First-principles data

HSE06 predicts that Y on Al's site next to interstitial N in wurtzite AlN (P63mc) (in its lowest form at each charge) (remark: not checked against measurements) has a (0/-1) charge transition level above the VBM at -1.5% hydrostatic volume change of 2.601 eV, a (0/-1) charge transition level above the VBM at +1.5% hydrostatic volume change of 2.581 eV, a defect level E(0/-1) − Ev, (001) biaxial strain of -2% of 2.815 eV, a defect level E(0/-1) − Ev, (001) biaxial strain of +2% of 2.388 eV, a thermodynamic transition level (0/-1) relative to the valence band maximum, uniaxial stress along [100] giving -1% strain, energetically preferred orientation of 2.641 eV and a thermodynamic transition level (0/-1) relative to the valence band maximum, uniaxial stress along [100] giving +1% strain, energetically preferred orientation of 2.557 eV.
HSE06 predicts that a Ba–W defect pair (Ba_Hf–W_Hf) in m-HfO2 (in its lowest form at each charge) (remark: the supercell may bias an open shell's anisotropy; its two charges lie on unlike sites or axes; not checked against measurements) has a (0/-1) charge transition level above the VBM at -1.5% hydrostatic volume change of 3.517 eV, a (0/-1) charge transition level above the VBM at +1.5% hydrostatic volume change of 3.388 eV, a defect level E(0/-1) − Ev, (001) biaxial strain of -2% of 3.558 eV, a defect level E(0/-1) − Ev, (001) biaxial strain of +2% of 3.463 eV, a Fermi level above EV at which the stable charge state changes between 0 and -1, at -1% strain under uniaxial stress along [100] of 3.458 eV and a Fermi level above EV at which the stable charge state changes between 0 and -1, at +1% strain under uniaxial stress along [100] of 3.415 eV.